Calculated properties

TaW2MoP4 [#5] by PBEsol => resistivity ρ at 300 K 17.4 μΩ cm
BaLa2SnO6 [R3], -3% uniaxial strain along [0001] by PBEsol => min. optical phonon freq. at Γ (imag. as negative) 89.48 cm^-1, mean electronic dielectric constant ε∞ 4.473, long-wavelength refractive index n∞ averaged over polarisation directions 2.115, extraordinary minus ordinary refractive index -0.084
HfPdAgCd [#216] by rMS-RPBEl => theoretical band gap Eg 0.00 eV
ordered Mg0.2Cd0.8Se0.2Te0.8 [#44] by PBEsol => average volume per atom 32.7 Å3/atom
Y3GaO [Pm-3m] by HSE06 => bulk elastic modulus 89 GPa
In2AlP3 [#164] by r²SCAN => ρλ along the c-axis 12.34 10⁻¹⁶ Ω m²
ordered NaBr0.2I0.8 [#139] by r²SCAN => static dielectric constant 8.3
AlIn3P2AsSb [P1] by r²SCAN => E_form -0.38 eV atom⁻¹
ordered HgIn0.5Al0.5Cl2 [#8] by HSE06 => theoretical direct gap Eg,dir 1.351 eV
Ca2Sb2O7 [#12] by PBEsol => harmonic mean of the directional hole effective masses 2.275 mₑ, VRH shear modulus G 28.87 GPa, aggregate Young's modulus Y (VRH) 77.84 GPa, Poisson's ratio νH in the Hill approximation 0.348, longitudinal sound speed in the polycrystalline material 5.507 km s⁻¹
MgCuIn [#216] by PET-OMat-S (machine-learned potential) => VRH shear modulus G 17.86 GPa, aggregate Young's modulus Y (VRH) 48.64 GPa, elastic tensor component C11 86.51 GPa, elastic tensor component C12 44.63 GPa, elastic tensor component C44 16.06 GPa, Poisson's ratio νH in the Hill approximation 0.362
Ti3Sn2S5Se5 [#156], at 4 GPa by r2SCAN+D3(BJ) => ΔV/V -8.577 %